Computed values

At the rev-vdW-DF2//r2SCAN+rVV10 level, the reaction O-H* + MoCp2H2 → O-MoH2(C5H5)* + CpH (MoCp2H2 = bis(cyclopentadienyl)dihydridomolybdenum) at a full inhibitor layer of acetylacetone (enol) (bound by Hacac + OH* → C5H7O2* + H2O; 3.6 per nm²), less one molecule per cell, on amorphous Al₂O₃ surface bearing 7.2 OH groups per nm² (in-plane cell area 1.11 nm²) (remark: not checked against measurements; an unconfirmed saddle; one patch of a glass that a learned potential made; the slab has a lower form) shows a transition-state energy relative to the separated reactants of 2.02 eV, an activation energy Ea referenced to the adsorbed state of 2.61 eV and a shift of the transition-state energy by the inhibitor, inhibited less uninhibited surface, each at its best site of 1.38 eV.
At the HSE06-D3(BJ)//r2SCAN+rVV10 level, the reaction [CHO2]* + Ru(EtCp)2 → EtCp* + [CHO2]Ru(EtCp) (Ru(EtCp)2 = bis(ethylcyclopentadienyl)ruthenium) at a full inhibitor layer of HCOOH (bound by HCOOH + OH* → CHO2* + H2O; 1.4 per nm²) on methylated amorphous SiO2 (a model of SiOCH), with 2.8 Si-CH3 and 1.4 OH per nm² (1.45 nm² cell) (remark: not checked against measurements; from a constrained structure, not a true saddle; one patch of a glass that a learned potential made; the slab may have a lower form) shows a transition-state energy relative to the separated reactants of 2.90 eV and an activation energy Ea referenced to the adsorbed state of 3.68 eV.
At the rev-vdW-DF2//r2SCAN+rVV10 level, the reaction Hf(NMe2)4 → C8H23HfN4* + H* (by C-H scission; Hf(NMe2)4 = tetrakis(dimethylamido)hafnium) at a full inhibitor layer of (dimethylamino)dimethyl(octyl)silane (bound by SiMe2(nOct)(NMe2) → SiC12H28N* + ½ H2; 1.3 per nm²) on clean (111) surface of copper (in-plane cell area 1.48 nm²) (remark: not checked against measurements; an unconfirmed saddle; the inhibitors move aside, over an unknown barrier) shows a transition-state energy relative to the separated reactants of 0.64 eV and an activation energy Ea referenced to the adsorbed state of 1.32 eV.
At the optB88-vdW//r2SCAN+rVV10 level, the reaction N-H* + Hf(NO3)4 → N-Hf(NO3)3* + HNO3 at a full inhibitor layer of acetylacetone (enol) (bound by Hacac + NH2* → C5H7O2* + NH3; 3.4 per nm²) on amorphous Si₃N₄ with surface densities of 4.3 NH₂ and 4.3 NH per nm² (in-plane cell area 1.16 nm²) (remark: not checked against measurements; from a constrained structure, not a true saddle; its edge-sharing tetrahedra may be unusually reactive; one patch of a glass that a learned potential made; the slab has a lower form) shows a transition-state energy relative to the separated reactants of 3.57 eV, an activation energy Ea referenced to the adsorbed state of 5.26 eV and a shift of the transition-state energy by the inhibitor, inhibited less uninhibited surface, each at its best site of 4.38 eV.